Calculated properties

[r2SCAN] tetragonal Ag2GeSe4Zn [I-4]: percent change of axes for 1 percent of volume (a) = 0.27, percent change of axes for 1 percent of volume (c) = 0.45
[r2SCAN+U] cubic Er2Mn2O7 [Fd-3m], 300 K: frequency below which heat is carried (50%) = 64 cm-1, frequency below which heat is carried (90%) = 251 cm-1
[r2SCAN] MnFe4SiB2 [I4/mcm]: vibrational free energy (50 K) = 60 meV/atom, vibrational free energy (100 K) = 59 meV/atom, vibrational free energy (200 K) = 51 meV/atom, vibrational free energy (298 K) = 35 meV/atom, vibrational free energy (600 K) = -51 meV/atom, vibrational free energy (1000 K) = -223 meV/atom
[r2SCAN+rVV10] trigonal BaBi4Mg5 [P-3m1], 300 K: frequency below which heat is carried (50%) = 38 cm-1, frequency below which heat is carried (90%) = 82 cm-1